At the LDA level, a carbon atom occupying a germanium lattice site (site 4 of 6) in triclinic Ge6STe5 in P1 (substitution level 1/12) shows a substitution energy E_sub of 4.74 eV. According to PBE, a palladium atom occupying an aluminum lattice site in B2 AlSc (substitution level 1/16) has a substitution energy E_sub of -0.70 eV. According to SevenNet-l3i5 (machine-learned potential), a bismuth atom occupying a selenium lattice site in rhombohedral CdHgSeTe in R3m (substitution level 1/7) has a substitution energy E_sub of 1.31 eV. According to PBE+D3(BJ), a germanium atom occupying a gallium lattice site (site 3 of 4) in rhombohedral As5Ga6Sb in R3 (substitution level 1/12) (remark: doubtful: it includes the strain energy of another functional's geometry) has a substitution energy E_sub of 1.22 eV. According to SevenNet-0 (machine-learned potential), P substituting for N (site 1 of 3) in Hf3Ti2N5 in C2/m (1 in 15) has a substitution energy E_sub of 2.62 eV. At the PBEsol level, a cadmium atom occupying a gallium lattice site in rhombohedral AlAs4GaIn2 in R3m (substitution level 1/4) shows a substitution energy E_sub of 0.90 eV. At the SevenNet-l3i5 (machine-learned potential) level, a germanium atom occupying a phosphorus lattice site (next to 1 Al, 2 B and 1 P) in monoclinic AlBP2 in C2/m (substitution level 1/24) (remark: doubtful: it includes the strain energy of another functional's geometry) shows a substitution energy E_sub of 0.81 eV. According to MACE-MPA-0 (machine-learned potential), an oxygen atom occupying a nitrogen lattice site (next to 2 Al and 4 Sc) in tetragonal AlN5Sc4 in I4/m (substitution level 1/15) has a substitution energy E_sub of -3.50 eV. According to LDA, a chlorine atom occupying a sulfur lattice site in cubic Cd4SSe3 in P-43m (substitution level 1/4) (remark: doubtful: it includes the strain energy of another functional's geometry) has a substitution energy E_sub of 0.46 eV. According to PBE+D3, Bi substituting for Sn (next to 4 Ge) in Sn2GeSi in P3m1 (1 in 16) (remark: doubtful: it includes the strain energy of another functional's geometry) has a substitution energy E_sub of 0.61 eV. According to vdW-DF-cx, As substituting for Si (5-fold site) in LaIrSi3 in I4mm (1 in 15) (remark: doubtful: it includes the strain energy of another functional's geometry) has a substitution energy E_sub of 0.12 eV. According to PBEsol, O substituting for N in WN in P63mc (1 in 18) has a substitution energy E_sub of -1.73 eV.